Computed values

Within PBEsol, ordered Cd0.5Zn0.5Te (P-4m2) is found to have a bulk modulus of 45 GPa.
Within GW (G₀W₀@PBE), BeZnS2 (P3m1) (-3% biaxial strain in the (0001) plane) is found to have a calculated smallest direct gap of 4.364 eV.